Simulation summary

crystal	case	theory	remark	average initial-state O 1s core-level binding energy shift relative to the same atoms in the defect-free structure [eV]
amorphous InGaZnO4 of low density (5.24 g/cm³)	11 O atoms (those within 4 Å of the defect) at an O vacancy (charge +2; the missing O was bonded to 1 In and 2 Zn; nearest metals Zn at 2.2 Å, In at 2.4 Å, Zn at 3.0 Å, Ga at 3.1 Å and Ga at 3.2 Å)	DFT-r2SCAN	not checked against measurements; a learned potential made the glass; without the cell's charged background, about 0.2 eV higher per unit of positive charge	0.49